Simulation summary

Calculations on a freestanding sheet of MoS₂Te₂W with GGA-PBEsol (remark: doubtful: it includes the strain energy of another functional's geometry) yield a mixing energy relative to isostructural WSTe and MoSTe sheets of -2.544 meV per atom.